First-principles data

compound, symmetry, case, theory, remark, result, expt.
Pb2Cd4Se3Te3, No. 156, -, AM05, -, calculated band gap 0.45 eV, -
tetragonal potassium niobate, -, -, GGA-PBEsol, -, density 4.670 g/cm³; lattice constant a 3.970 Å; lattice constant c 4.061 Å, "a = 4.002, c = 4.064 Å (tetragonal perovskite); KNbO3 (orthorhombic, Amm2): density = 4.617 g/cm³"
ZnAl2O4 spinel, Fd-3m, -1.2% biaxial strain in the (001) plane, r²SCAN, -, calculated smallest direct gap 4.855 eV, -
HfSnGeSi3N8, No. 6, pressurized to 3 GPa, HSE06@PBE, -, calculated band gap 3.29 eV, -
SnGe2C, No. 156, -, rev-vdW-DF2, -, volume 18.7 Å³ per atom, -
Ga5InN6, No. 146, -, GFN1-xTB (tight binding), without LO-TO splitting, highest zone-center phonon 476 cm⁻¹, -
TlLiTi4O8, No. 216, -, MACE-MPA-0 (machine-learned potential), -, bulk modulus 116 GPa, -
Tb3Al, No. 221, under uniaxial strain of -2% in the [111] direction, rSCAN, -, density of states within about 0.2 eV of the Fermi level 0.769 states/eV per atom; mean Fermi velocity 2.227 10⁵ m/s; spin polarisation near the Fermi level 5.68 %; largest spin moment on one atom 6.093 μB, -